First-principles data

| Crystal | Symmetry | System | Method | Remark | Net spin on all the C atoms [electrons] | Net spin on all the F atoms [electrons] | Net spin on all the N atoms [electrons] | Net spin on all the Si atoms [electrons] |
|---|---|---|---|---|---|---|---|---|
| 4H-carborundum | P63mc | pair made of a N interstitial defect and a substitutional F impurity at the C site (N_i–F_C), 4H polytype, charge +1, spin 1/2, on the hexagonal site of C, about Cs symmetry | HSE06 | a lower, rearranged state exists | 0.19 | 0.09 | 0.70 | 0.03 |